Calculated properties

Sc4P3Te [P63/mmc] / GGA-PBEsol / DOS near E$_{F}$ (about ±0.4 eV) 0.254 states/eV per atom